CCSD(T)//ωB97X-D3(BJ) gives the gas-phase DEA reaction WClBr2 + e⁻ → WClBr⁻ + Br (remark: not checked against measurements; a ground state's spin is unsure) an E_th (thermochemical, 0 K) of 1.77 eV. r2SCAN-D4//ωB97X-D3(BJ) predicts that the gas-phase ion-pair formation e⁻ + CrO2H(OiPr) → Cr(O)H(OiPr)⁺ + O⁻ + e⁻ (remark: not checked against measurements; the double hybrid and the other functionals disagree) has an E_th (thermochemical, 0 K) of 12.38 eV. r2SCAN-D4//ωB97X-D3(BJ) gives the gas-phase dissociative ionization e⁻ + Al(nPr)Cl2 → AlCl2 + nPr⁺ (rearranged) + 2 e⁻ (remark: not checked against measurements) an E_th (thermochemical, 0 K) of 10.32 eV. r2SCAN-D4//ωB97X-D3(BJ) predicts that the gas-phase ion-pair formation e⁻ + Mg(vinyl)Cl → MgCl⁻ + C2H3⁺ + e⁻ (remark: not checked against measurements) has an E_th (thermochemical, 0 K) of 10.11 eV. ωB97M-V//ωB97X-D3(BJ) gives the gas-phase ion-pair formation e⁻ + SnMe2Cl2 → SnMeCl2⁻ + CH3⁺ + e⁻ (remark: not checked against measurements) an E_th (thermochemical, 0 K) of 9.52 eV. ωB97M-V//ωB97X-D3(BJ) predicts that the gas-phase dissociative ionization e⁻ + ZrMeF3 → ZrF3⁺ + CH3 + 2 e⁻ (remark: not checked against measurements) has an E_th (thermochemical, 0 K) of 11.06 eV. ωB97M-V//ωB97X-D3(BJ) gives the gas-phase dissociative ionization e⁻ + 4-CF3C6H4NH2 → C7H6F2N⁺ (SMILES Nc1ccc([C](F)F)cc1) + F + 2 e⁻ (parent molecule: 4-(trifluoromethyl)aniline) an E_th (thermochemical, 0 K) of 11.09 eV. ωB97M-V//ωB97X-D3(BJ) predicts that the dissociative attachment process e + CH2 → H⁻ + CH in the gas phase (remark: not checked against measurements) has an E_th (thermochemical, 0 K) of 3.53 eV. PBE0-D3(BJ)//ωB97X-D3(BJ) gives the gas-phase ion-pair formation e⁻ + MeCp → C6H6⁺ (SMILES CC1=CC=C[C]1) + H⁻ + e⁻ (parent molecule: methylcyclopentadienyl radical) (remark: not checked against measurements; a ground state's spin is unsure) an E_th (thermochemical, 0 K) of 12.20 eV. r2SCAN-D4//ωB97X-D3(BJ) predicts that the gas-phase dissociative ionization e⁻ + TiCl3(NHtBu) → TiCl3⁺ + NHtBu + 2 e⁻ (remark: not checked against measurements) has an E_th (thermochemical, 0 K) of 12.10 eV. B2GP-PLYP-D3(BJ)//ωB97X-D3(BJ) gives the gas-phase dissociative ionization e⁻ + MgH(tBu) → Mg(tBu)⁺ + H + 2 e⁻ (remark: not checked against measurements) an E_th (thermochemical, 0 K) of 8.90 eV. r2SCAN-D4//ωB97X-D3(BJ) gives the gas-phase dissociative electron attachment e⁻ + MoCl5(SMe2) → MoCl4(SMe2)⁻ + Cl (remark: not checked against measurements) an E_th (thermochemical, 0 K) of -0.49 eV. B2GP-PLYP-D3(BJ)//ωB97X-D3(BJ) predicts that the EI fragmentation CrS + e⁻ → S⁺ + Cr + 2e⁻ in the gas phase (remark: not checked against measurements) has an E_th (thermochemical, 0 K) of 13.22 eV. PBE0-D3(BJ)//ωB97X-D3(BJ) predicts that the gas-phase electron-impact dissociative ionization e + Ru(CO)3 → Ru(CO)2⁺ + CO + 2e (remark: not checked against measurements) has an E_th (thermochemical, 0 K) of 9.23 eV. CCSD(T)//ωB97X-D3(BJ) gives the gas-phase ion-pair formation e⁻ + AlHMeCl → AlHCl⁺ + CH3⁻ + e⁻ (remark: not checked against measurements) an E_th (thermochemical, 0 K) of 10.89 eV. PBE0-D3(BJ)//ωB97X-D3(BJ) predicts that the gas-phase dissociative electron attachment e⁻ + Ge(OMe)2 → Ge(OMe)⁻ + OCH3 (remark: not checked against measurements) has an E_th (thermochemical, 0 K) of 3.01 eV.